Calculated properties

When HCOOH(ad) → HCOO(ad) + H(ad) on Cp/Ru(10-15) (Cp precoverage 1.8 × 10¹⁴ cm⁻²) (1.69 nm² cell) is calculated with r2SCAN+rVV10//rev-vdW-DF2 (remark: the same calculation in rev-vdW-DF2 missed its lab check on clean surfaces' barriers; the clean surface's cell may differ in width), the ΔETS relative to the clean surface (gas-phase reference for both) is -0.04 eV.